Simulation summary

crystal & space group & case & theory & remark & result \\
\hline
reaction Ni(tmeda)* → Ni* + tmeda* on Al-terminated NiAl(100) & - & tmeda: tetramethylethylenediamine & harmonic transition-state theory on r2SCAN+rVV10//rev-vdW-DF2 & the same calculation in rev-vdW-DF2 missed its lab check on barriers & log10 of the forward rate coefficient in s⁻¹ at 200 °C 4.2; log10 of the forward rate coefficient in s⁻¹ at 300 °C 5.9; log10 of the forward rate coefficient in s⁻¹ at 400 °C 7.0; log10 k$_{b}$ (s⁻¹ per site, unit coverages) at 300 °C 9.2 \\
w-aluminum nitride & - & Zr–Ti defect pair (ZrAl–TiAl), charge 0, spin 1, about Cs symmetry, nucleus: Zr with 5 N at 2.03 to 2.70 Å, part of the defect, 2.81 Å from the atom with the most spin & HSE & hardly checked against measurements for such a metal; the ground state is unsure; much of the isotropic part may be the PAW potential's error; the isotropic part is numerically unsure by about 3 MHz; the orbital term is left out, and may be large; the isotropic part lacks core polarization & ⁹¹Zr Fermi contact term A$_{iso}$ 11.8 MHz \\
free sheet of graphene & - & one impact of a neutral 50 eV Ar atom, incident at 75° from the normal, on a line that passes 1.77 Å from C at the top and 1.39 Å from C at the top, slab at 0 K, at the moment of the greatest force on the projectile & r²SCAN & not checked against measurements; one trajectory, not a mean & potential energy relative to the slab at rest and the projectile at infinity 3.13 eV \\
HfO$_{2}$ (hafnia) & No. 29 & Sc–N defect pair (ScHf–NO), S = 1/2 center of charge +3 and roughly C1 symmetry, on the O site coordinated by 3 Hf at 2.10 Å on average & HSE & the electron may be partly the host's own & integrated spin density summed over all Hf sites 0.02 electrons; integrated spin density summed over all N sites 0.57 electrons; integrated spin density summed over all O sites 0.40 electrons; integrated spin density summed over all Sc sites 0.01 electrons \\
clean Si$_{0.25}$Ge$_{0.75}$(001)-2×1 slab & - & band of the symmetric As-H stretch of AsH2 bonded to Si (one mode per cell) at the reacting site after the step AsH3(g) → AsH2* + H* (at the two atoms of one dimer (bare Si and bare Si)), cell area 2.5 nm² & GGA-PBEsol & the product may have lower forms & harmonic vibrational frequency 2062 cm-1 \\
bixbyite In2O3 & Ia-3 & N on O's site next to Si on In's site, in its lowest form at each charge & r²SCAN & not checked against measurements & ΔV$_{rel}$ (q = +4, E$_{F}$ = E$_{V}$) 10.5 Å³; relaxation volume in charge state +4 with the Fermi level at the conduction band minimum 32.1 Å³; (dE_f/dε_∥)_min over orientations, (001) biaxial strain, tension positive, q = +4, E$_{F}$ = E$_{VBM}$ -228 meV/%; largest (most positive) strain derivative of the formation energy among defect orientations, (001) biaxial tension, charge state +4, Fermi level at the valence band maximum 27 meV/%; minimum ∂E$_{form}$/∂ε over orientations, uniaxial tension along [110] with lateral relaxation, charge state +4, Fermi level at E$_{v}$ -97 meV/%; max ∂E$_{form}$/∂ε for [110] uniaxial stress, tension positive, maximum taken over orientations, charge state q = +4, ε$_{F}$ = VBM 12 meV/% \\
H$_{2}$ adsorbed on the MeCp-precovered Rh(211) surface (2.2 MeCp/nm²) & - & surface cell area 1.78 nm² & optB88-vdW//rev-vdW-DF2 & the same calculation in rev-vdW-DF2 missed its lab check on clean surfaces; an adsorbed state may be short-lived; it may split as it lands; the clean surface's cell may differ in width & adsorption energy penalty vs. the clean surface (positive = weaker binding) 0.17 eV \\
the reaction Ni(tmeda)Cl2* + Si* → Ni(tmeda)Cl* + SiCl* on Ni(111) & - & tmeda: tetramethylethylenediamine & r2SCAN+rVV10//rev-vdW-DF2 & this method puts whole depositions too far uphill & reaction energy relative to isolated adsorbed species, without coadsorbate interactions -0.93 eV \\